DFT results

HSE06 on r²SCAN geometries predicts that a Ga atom (bonded to 4 O at 1.81 to 1.86 Å) in non-crystalline Ga2O3 (defect-free, quenched sample 3) (remark: such values missed their lab check; a learned potential made the glass; the sign means little, as η is near 1) has a C_Q (e²qQ/h) of ⁷¹Ga of 17.9 MHz. r²SCAN with semicore states gives a Ga atom (bonded to 4 O at 1.81 to 1.89 Å) (the lower in coupling of 2 such) in amorphous In-Ga-Zn oxide (In:Ga:Zn = 1:1:2) (defect-free, quenched sample 1) (remark: such values missed their lab check; a learned potential made the glass) a C_Q (e²qQ/h) of ⁷¹Ga of 15.1 MHz. HSE06 on r²SCAN geometries gives a Ga atom (bonded to 5 O; 2.28 Å from the defect) at interstitial H (charge -1; as a hydroxyl; nearest metals Zn at 2.1 Å, Ga at 2.3 Å, Ga at 2.5 Å, In at 2.9 Å and In at 3.2 Å) in amorphous InGaZnO4 quenched at 270 K/ps (remark: such values missed their lab check; a learned potential made the glass; metals trap two of the electrons, and in HSE06 such forms are almost never as stable as charge +1; includes a lasting rearrangement of the glass) a C_Q (e²qQ/h) of ⁷¹Ga of 19.5 MHz. HSE06 on r²SCAN geometries gives a Ga atom (neighbours O at 1.82, 1.85, 1.89 and 2.02 Å; nearest metal Ga at 2.80 Å; 2.25 Å from the defect) at an O vacancy (charge +2; the missing O was bonded to 2 Ga and 1 Zn; nearest metals Zn at 2.2 Å, Ga at 2.3 Å, Ga at 2.6 Å, Zn at 3.3 Å and Zn at 3.5 Å) in amorphous multicomponent oxide with In, Ga and Zn cations in a mole ratio of 1:2:1 (remark: such values missed their lab check; a learned potential made the glass) a C_Q (e²qQ/h) of ⁷¹Ga of 53.1 MHz and an EFG asymmetry parameter η of 0.38. HSE06 on r²SCAN geometries gives a Ga atom (with a share of the trapped electrons; neighbours O at 1.87, 1.91 and 1.97 Å; nearest metal Ga at 2.43 Å; 1.85 Å from the defect) at an O vacancy holding one H (charge -1; as H on metal; the missing O was bonded to 3 Ga; nearest metals Ga at 1.6 Å, Ga at 1.8 Å, Ga at 2.1 Å, Ga at 3.4 Å and Ga at 3.4 Å) in amorphous GaZnO_x (Ga/Zn = 5/1) (remark: such values missed their lab check; a learned potential made the glass; metals trap two of the electrons, and in HSE06 such forms are almost never as stable as charge +1) a C_Q (e²qQ/h) of ⁷¹Ga of -31.9 MHz and an EFG asymmetry parameter η of 0.38. HSE06 on r²SCAN geometries gives a Ga atom (bonded to 4 O at 1.80 to 1.85 Å) in amorphous In-Ga-Zn oxide (In:Ga:Zn = 4:2:3) (defect-free, quenched sample 3) (remark: such values missed their lab check; a learned potential made the glass) a C_Q (e²qQ/h) of ⁷¹Ga of -8.5 MHz. LAK on r²SCAN geometries gives a Ga atom (bonded to 4 O at 1.82 to 1.96 Å) in amorphous InGaO_x (In/Ga = 1/1) (defect-free, quenched sample 1) (remark: such values missed their lab check; a learned potential made the glass) a C_Q (e²qQ/h) of ⁷¹Ga of 24.4 MHz. r2SCAN predicts that a Ga atom (bonded to 4 O and 1 H; to 4 O without the defect; 1.96 Å from the defect) at an O vacancy holding one H (charge -1; as H on metal; the missing O was bonded to 2 Ga and 1 Zn; nearest metals Zn at 1.9 Å, Ga at 2.0 Å, Ga at 2.7 Å, Ga at 3.2 Å and In at 3.4 Å) in amorphous multicomponent oxide with In, Ga and Zn cations in a mole ratio of 1:3:2 (remark: such values missed their lab check; a learned potential made the glass; metals trap two of the electrons, and in HSE06 such forms are almost never as stable as charge +1) has a C_Q (e²qQ/h) of ⁷¹Ga of -18.5 MHz and an EFG asymmetry parameter η of 0.63.